Task: estimate the LAK on r2SCAN geometries result for an O atom (bonded to 1 In and 3 Zn; 2.98 Å from the defect) at an O vacancy (charge +2; the missing O was bonded to 4 In; nearest metals In at 2.3 Å, In at 2.5 Å, In at 2.7 Å, In at 2.8 Å and Zn at 3.1 Å) in a-In-Zn-O (cation ratio In:Zn = 1:1) (remark: such values missed their lab check; a learned potential made the glass; includes a lasting rearrangement of the glass).
Answer: quadrupole coupling C_Q of ¹⁷O -2.13 MHz